First-principles data

r2SCAN+rVV10 gives CeSc2I6 (#12) a field gradient Vzz (Sc) of 1.34 ×10²¹ V/m², a field gradient's asymmetry (Sc) of 0.49, a quadrupole coupling size (Sc) of 7.15 MHz and a highest NQR line (Sc) of 1.49 MHz. r²SCAN gives MgCuAl (Fmmm) a field gradient Vzz (Mg) of -1.35 ×10²¹ V/m², a field gradient's asymmetry (Mg) of 0.94, a quadrupole coupling size (Mg) of 6.49 MHz, a highest NQR line (Mg) of 1.73 MHz, a field gradient Vzz (Cu) of -3.53 ×10²¹ V/m² and a field gradient's asymmetry (Cu) of 0.57.